Crystal; Symmetry; Theory; Remark; Excess enthalpy over a mechanical mixture of P63/mmc Sc₂Co₃Ga and P63/mmc Sc₂Co₃In [meV atom⁻¹]
Sc4Co6InGa; P-3m1; DFT (LDA); doubtful: it includes the strain energy of another functional's geometry; 4.542